formula  symmetry  case  theory  remark  result
Fe2CoPt  I-4m2  (100) surface, 5.4 Å film  BEEF-vdW  -  WF 4.81 eV
In2Se5  I4/m  (100) facet, thickness t = 3.6 Å  MS0  doubtful: it includes the strain energy of another functional's geometry  surface energy γ 0.37 J m⁻²
Hf2Co6B  Fm-3m  -  r²SCAN  -  E_form -0.32 eV atom⁻¹
chalcopyrite zinc germanium arsenide  -  W at the Ge position (W_Ge), 1 of 10 replaced  r2SCAN+D3(BJ)  -  total spin magnetic moment of the cell 2 μ_B; maximum atom-resolved spin moment 1.150 μ_B
SrCa3Ag3Pd  Pmm2  -  MACE-MPA-0 (machine-learned potential)  -  bulk modulus 33 GPa
SnGe3Se3Te  Cm  -  PET-OMat-S (machine-learned potential)  -  Hill shear modulus 18.21 GPa; Young's modulus E in the Hill approximation 46.08 GPa; ν_VRH 0.265; longitudinal wave speed cL in a polycrystal 3.211 km s⁻¹; transverse sound velocity vt of the polycrystalline aggregate 1.815 km s⁻¹; Debye characteristic temperature from elastic data 202.0 K
SrCa5Pt3Li3  Cm  -  HSE06  -  atomic volume 28.9 A^3/atom
CaCuPd3Zn2  Fmm2  -  r²SCAN  -  E_form -0.47 eV atom⁻¹